Computed values

## A15 V3Pd, substitutional Zn on the vanadium site (Zn_V), on 1 of 24 sublattice sites
HSE06 results
density of states within about 0.4 eV of the Fermi energy: 0.783 states/eV per atom

## Na2US3(010) surface in C2/m, monoclinic, 5.9 Å thin film
PBEsol results
electron affinity χ: 3.33 eV